DFT results

PBEsol on HSE06 geometries run on β-Si3N4, substitutional Pd on the Si site (Pd_Si), charge -1, spin 3/2, about Cs symmetry (remark: the ground state is unsure) finished: net spin on all the N atoms = 1.45 electrons, net spin on all the Pd atoms = 1.38 electrons, net spin on all the Si atoms = 0.18 electrons
PBEsol on HSE06 geometries run on rutile SnO2, complex of substitutional N on the O site and substitutional N on the O site (N_O–N_O), charge +2, spin 1, about C1 symmetry finished: net spin on all the N atoms = 1.50 electrons, net spin on all the O atoms = 0.33 electrons, net spin on all the Sn atoms = 0.17 electrons